Calculated properties

| compound | system | method | shortest H···S hydrogen-bond distance (surface O-H donor) [Å] | largest Δr(S–C) upon adsorption [Å] |
|---|---|---|---|---|
| BuSH adsorbed on α-cristobalite SiO2(101) with 4.9 single silanols per nm² | coverage 0.61 per nm², intact | r²SCAN+rVV10 | 2.48 | 0.010 |